DFT results

In3Ga5Se4S4 [Pm], sheet, 1 layer; rVV10; formation energy per atom -0.53 eV per atom
MgInBr3 [Pnma, #62], (010) facet, 3.9 Å film; DFT (PBEsol); E_surf 0.12 J/m^2
SrLa2HfO6 [R3, #146]; r2SCAN meta-GGA; unit-cell parameter a 6.015 angstrom; c 15.21 angstrom
Zr8C5N3 [R-3m, #166], P_{C} (site 1 of 3), 10% P; rMS-RPBEl; N(E) within ~0.4 eV of E_F 0.244 states/eV per atom
Bi2InO4F [C2/m, #12], (010) facet, 6.8 Å film; r2SCAN+D3(BJ); electron affinity χ 3.77 eV
Y3Rh2Au3, slab cut parallel to the (10-10) plane, about 12 Å thick (on the ordered crystal's own axes), with Ru for the outermost Rh; HSE06 hybrid DFT; N(E) within ~0.2 eV of E_F 0.361 states/eV per atom
ordered In0.5Ga0.5N [Pmc21, #26], (010) facet, 11.6 Å film; DFT-LDA (remark: doubtful: it includes the strain energy of another functional's geometry); E_surf 1.68 J/m^2
In5Sn2 [C2/m]; DFT (PBEsol); lowest Γ-point phonon frequency excluding acoustic modes (imaginary reported as negative) 34.78 cm-1
Ag3In2GaSe6 [C2/m]; PET-OMAD-S (machine-learned potential); polycrystalline shear wave velocity 1.833 km s⁻¹; Θ_D (elastic) 222.1 K
Pb2HgSnTe3Se [Pm, #6]; DFT (PBEsol); formation energy per atom -0.28 eV per atom
ScTa4Fe5 [P4/mmm], (110) surface, 8.6 Å film; HISS; magnetic moment 0.60 μB per atom
zircon-type ScVO4 [I41/amd, #141], Li_{Sc}, 1 in 6; r2SCAN meta-GGA; unit-cell parameter a 6.791 angstrom; c 6.136 angstrom; average distance from the impurity site to the 8 nearest atoms 2.338 angstrom; volumetric strain based on volume per atom 0.639 %